First-principles data

Crystal, Symmetry, Case, Functional, Remark, Result, experiment
AcN, P63mc, -, r²SCAN, -, shear modulus 18 GPa; Young's modulus 50 GPa, -
LiZrTe2, P-3m1, (01-13) surface, r2SCAN+D4, -, work function 3.5 eV, -
Ba10HgPtV6O24, P3m1, -, r2SCAN+U, -, computed least direct gap 1.15 eV; computed band gap with spin-orbit coupling 0.84 eV, -
Ga4(O2)F10, C2/m, (11-1) slab, r2SCAN+rVV10, may be polar, surface energy 0.9 J/m², -
BaTeO3, R3c, -, r²SCAN, -, shear modulus 16 GPa; Young's modulus 42 GPa, -
SrFe4O7, P-31c, (10-11) surface, r²SCAN, -, surface energy 1.1 J/m², -
CsAlO2, I4/mmm, -, "r2SCAN0, of the electrons alone, at long wavelengths", -, birefringence 0.023; refractive index 1.653, -
PbSn3O8, P2, carriers: both, "HSE06 with spin-orbit coupling where it matters, at 300 K", -, density-of-states mass of the electrons in HSE06 0.20 mₑ; density-of-states mass of the holes in HSE06 6.50 mₑ, -
LaY3Rh3PtSbTe3, P63mc, -, r2SCAN+rVV10, -, free path beyond which half of the heat is carried at 300 K by the Boltzmann equation in r2SCAN 18.5 nm; share of the heat-carrying phonons' scattering that is by four-phonon collisions at 300 K by the Boltzmann equation in r2SCAN 6.0 %, -
BaSbSe2F, P21, -, "at 0 K, r2SCAN+rVV10", -, largest clamped Pockels coefficient r 22.09 pm/V; largest clamped n³r 443.1 pm/V; clamped n³r over the permittivity along the field in the best direction 35.92 pm/V, -
BaMg2N2, P-3m1, -, "r2SCAN with the gap of HSE06, with independent particles", -, film's extinction coefficient k at 193 nm 1.11; film's refractive index n at 193 nm 2.44, -
LaScSb2, R-3m, (10-14) slab, r²SCAN, -, surface energy 0.6 J/m², -
CaCu2Ga, Pna21, -, "phonons alone in r2SCAN, at 300 K", -, "mean free path of electrons at 300 K in r2SCAN, with any correction for spin-orbit coupling 11.0 nm; phonon-limited resistivity at 300 K 23.33 μΩ cm", -
MgH2, P-3m1, -, r2SCAN+rVV10, -, bulk modulus 23 GPa, MgH2 (PbO2 type): bulk modulus = 44 GPa
MgIn3SnP5, P1, -, HSE06, -, computed band gap 1.7 eV, -
PbHfS3, Cmcm, (023) slab, r2SCAN+rVV10, perhaps lowered by a distortion, surface energy 0.6 J/m², -